Compound & Symmetry & System & Method & Remark & Surface energy [J/m2] \\
\hline
tetragonal VTi$_{4}$Ge$_{3}$ & I4/mcm & (1 0 1) facet, film thickness 6.6 Å & DFT-PBEsol & - & 2.12 \\
rhombohedral Ga$_{4}$PdIr$_{2}$Ba & R-3m & (11-20) facet, film thickness 8.5 Å & BEEF-vdW & doubtful: it includes the strain energy of another functional's geometry & 0.96 \\
rutile-type molybdenum dioxide & - & (1 1 0) facet, film thickness 3.5 Å & PET-MAD-S 1.6 (machine-learned potential) & - & 1.72 \\
hexagonal Hf$_{3}$N & P6$_{3}$22 & (11-20) facet, film thickness 5.5 Å & optPBE-vdW & doubtful: it includes the strain energy of another functional's geometry & 2.55 \\
rhombohedral HfYN$_{2}$ & R-3m & (11-20) facet, film thickness 8.2 Å & DFT-PBEsol & - & 2.69 \\
monoclinic Cu$_{5}$Mg & C2/m & (1 0 0) facet, film thickness 3.9 Å & DFT (r2SCAN) & - & 1.79 \\
LiTlZnSe2 & C2/m & (010) surface, 8.3 Å film & r2SCAN+SOC & doubtful: it includes the strain energy of another functional's geometry & 0.34 \\
Mg2HfPt3 & P-3m1 & (10-10) surface, 11.8 Å film & rev-vdW-DF2 & doubtful: it includes the strain energy of another functional's geometry & 1.76 \\